First-principles data

Calculations on Al(C₂H₅)₂(CH₃) adspecies on the Al termination of Al₃Ti(110) with optB88-vdW//rev-vdW-DF2 (remark: the same calculation in rev-vdW-DF2 missed its lab check; some starts fell apart, so it may be short-lived) yield an adsorbate binding energy (negative = attractive) of -1.05 eV and a reaction energy of formation from solid aluminum, gaseous CH₄ and gaseous H₂ of 2.36 eV.

Calculations on a 180° domain wall lying on (112̄0) in R3c LiNb₀.₂₅₀Ta₀.₇₅₀O₃ (the Y wall, one random arrangement of 220 sites) with HSE06 on r2SCAN+rVV10 geometries (remark: not checked against measurements) yield a domain wall formation energy (DWE) of 99 mJ/m² and a mean Eb for domain wall motion by one step, wall kept flat of 23 mJ/m².

Calculations on the Co_{Hf} defect in hafnium zirconate [Pc, #7] (net spin 4 μB at charge -1 and 3 μB at charge -2) with DD-r2SCAN yield a configuration-coordinate difference ΔQ between the q = -1 and q = -2 equilibrium geometries of 2.22 amu^½ Å and a maximum displacement of any atom between the q = -1 and q = -2 geometries of 0.18 Å.

Calculations on the reaction Ru(chd)(CO)2* + H2 → Ru(chd)(CO)(H2)* + CO (with the co-reactant's H-H bond parted) on amorphous SiO2 with 4.1 OH per nm², carrying the product of Ru(chd)(CO)3 → Ru(chd)(CO)2* + CO (1.45 nm² cell) with rev-vdW-DF2//r2SCAN+rVV10 (remark: not checked against measurements; a higher saddle may lie on the way; one patch of a glass that a learned potential made; the precursor's own reaction is doubtful; the slab has a lower form) yield an Ea from the adsorbed state of 1.42 eV, an ETS − E(separated reactants) of 1.43 eV and a highest energy barrier from a minimum lying on the path itself of 1.62 eV.

With LAK with a full core hole on r2SCAN geometries, we obtain for an O atom (neighbours Ga at 1.87 Å (which has 4 O), Ga at 1.88 Å (5 O), Ga at 1.89 Å (4 O); 2.4 Å from the defect) at an O vacancy (charge 0; the missing O was bonded to 4 Ga; nearest metals Ga at 1.5 Å, Ga at 1.8 Å, Ga at 2.3 Å, Ga at 2.3 Å and Ga at 3.4 Å) in Ga₂O₃ in the amorphous state (remark: such values missed their lab check; a learned potential made the glass) a defect-induced shift of the same atom's O K-edge onset of -0.01 eV and an E_centroid(with defect) − E_centroid(without defect) for the same atom's O K-edge absorption of -0.22 eV.

Calculations on gaseous SF2Br (name: bromodifluorosulfur) with binary-encounter-Bethe (BEB) theory on Hartree-Fock orbitals with an ωB97M-V threshold (remark: not checked against measurements) yield a maximum total electron ionization cross section σ_max of 8.05 Å² and an E(σ_max) for electron-impact ionization of 88 eV.

With a collision-limit estimate on r2SCAN-D4//PBE0-D3(BJ), we obtain for the gas-phase reaction [AgEt]2 → 2 AgEt (remark: not checked against measurements) a maximum possible log10 k∞ at 200 °C, k∞ in s⁻¹ of 8.3, a maximum possible log10 k∞ at 300 °C, k∞ in s⁻¹ of 9.9 and a maximum possible log10 k∞ at 400 °C, k∞ in s⁻¹ of 11.0.

Calculations on single Sc atom on freestanding monolayer h-BN with one B vacancy (at the transition state for passing through) with r2SCAN+rVV10 yield a deformation energy of the sheet of 1.54 eV.

Calculations on the reaction Mo(cyclo[CCHCHCHCH])(Cp)* → Mo(Cp)* + cyclo[CCHCHCHCH]* on Mo(321) with r2SCAN+rVV10//rev-vdW-DF2 (remark: the same calculation in rev-vdW-DF2 missed its lab check) yield an energy barrier for the surface reaction from the adsorbed initial state of 0.35 eV.

With r2SCAN+rVV10, we obtain for one bismuth atom on an unsupported GaS monolayer with one sulfur vacancy on the upper side (where it lands from above, in a periodic sheet of 63 atoms) a highest occupied eigenvalue aligned to the electrostatic vacuum potential on the atom's side of -5.90 eV and an ε_LUMO relative to E_vac on the atom's side of -5.30 eV.

Calculations on gaseous B(SiMe3)Cl (name: chloro(trimethylsilyl)boron) with ωB97M-V//ωB97X-D3(BJ) (remark: not checked against measurements; a ground state's spin is unsure) yield an electron affinity E(optimized neutral) − E(optimized anion) of 0.64 eV.

With ωB97M-V//ωB97X-D3(BJ), we obtain for dissociative electron capture by gaseous ReO₂Br to give ReO₂⁻ and atomic bromine (remark: not checked against measurements) an Eth (thermochemical, 0 K) of 1.47 eV.

With HSE06-D3(BJ)//r2SCAN+rVV10, we obtain for the reaction NH2* + H* → NH3(g) (recombinative desorption) at two neighbouring top atoms (Ga-NH2 and Ga-H) on (0001)-oriented GaN with an otherwise H-terminated surface and one Sc in place of the nearest top atom of the same kind that is not bound to the reacting site (H on three top atoms in four, 1.05 nm² cell) (remark: not checked against measurements; the surface rearranged as it relaxed) a net reaction energy to the desorbed, separated products of 3.07 eV, a ΔE_rxn (adsorbed products, before desorption) of 2.04 eV and an E_des of the gaseous product of 1.03 eV.

Calculations on monoclinic (P21/c) HfO2 with Sc on 6.25% of the cation sites and F on 3.12% of the anion sites (stress-free, one quasi-random Hf30Sc2O62F2 cell) with r2SCAN+rVV10 (remark: not checked against measurements) yield a shortest axis of the pseudocubic unit cell of 5.097 Å, a pseudocubic lattice parameter bpc, with apc ≤ bpc ≤ cpc of 5.175 Å and a longest edge of the pseudocubic cell of 5.268 Å.

With r2SCAN-D4/SMD//B3LYP-D4 with 12 explicit outer waters, we obtain for the aqueous half-reaction [TiO(OH)3]⁻ + 2 H2O + H⁺ + e⁻ ⇌ [Ti(OH)4(H2O)2]⁻ (remark: the method's mean absolute error on like measurements is 0.30 V) a standard half-cell reduction potential versus SHE of -1.00 V.

Calculations on the aqueous equilibrium C2H10N2²⁺ ⇌ C2H9N2⁺ + H⁺ (ligand, in any protonation state: ethylenediamine) with ωB97M-V/SMD//B3LYP-D4 with 12 explicit outer waters plus a DLPNO-CCSD(T) correction found without them (remark: the method's mean absolute error on like measurements is 1.0 log units; a structure keeps a stray imaginary mode) yield a −log Ka at 25 °C of 8.3.